First-principles data

According to HSE06 hybrid DFT, Cd2Zn3InGa4As5S5 (Pmm2) (carriers: holes) has a HSE06 hole effective mass along the lightest direction of 0.10 m_e, an assured valence-band density of states effective mass at the HSE06 level of 0.58 m_e, a valence band complexity factor Nv*K* from HSE06 of 3.6, an assured hole Fermi surface complexity factor (HSE06) of 3.6 and a minimum same-k energy spacing between the topmost valence band and the next near the valence band maximum in HSE06 of 0.48 eV.